First-principles data

an O vacancy with added F near the interface of amorphous HfO2 on amorphous In3GaZn2O8, 0.5 Å into the amorphous In3GaZn2O8 from interface 1 by HSE06 (remark: one site in one model; a lower structure may be missing; not checked against measurements) => binding energy (positive if bound) relative to interstitial F 5.4 Å into the amorphous In₃GaZn₂O₈, Fermi level at the VBM of amorphous In₃GaZn₂O₈ 3.26 eV, E_bind (> 0 if bound) relative to interstitial F 5.4 Å into amorphous In₃GaZn₂O₈, EF at mid-gap (a-In₃GaZn₂O₈) 3.26 eV